First-principles data

We ran PBEsol on HSE06 geometries on S on C's site in 4H-SiC (P63mc) (4H polytype, charge +1, spin 1/2, on the hexagonal site of C, about Cs symmetry, nucleus: Si with 4 C at 1.88 to 1.90 Å, 2.72 Å from the atom with the most spin) (remark: the isotropic part lacks core polarization) and found that its isotropic ²⁹Si hyperfine coupling a is 1.73 MHz and its axial ²⁹Si hyperfine coupling b (A∥ = a + 2b) is -1.97 MHz.